CuAu-ordered Ga0.5Al0.5As in P-4m2, manganese in an interstitial position (Mn_i), ordered structure, atoms exchanged with the bulk elements | rev-vdW-DF2 with HSE06 band edges (remark: a lower state may be missing; not checked against measurements) | formation energy with Fermi level in mid gap 2.19 eV | most stable charge with Fermi level in mid gap 1 e
bare monoclinic HfO2(-111), C atom (in C4H10Ga; bonded to 3 H and C; 2.3 Å above the adsorbate-free surface's top heavy atom) of the adsorbed product of the step GaEt3 → GaEt2* + Et*, coverage 0.76 per nm² | r2SCAN ΔSCF on r2SCAN+rVV10 geometries (remark: its lab check passed, but had no case like this; the product may have lower forms) | core-level C 1s binding energy (from the vacuum level of the adsorbate-free surface, calibrated to one measured line) 290.01 eV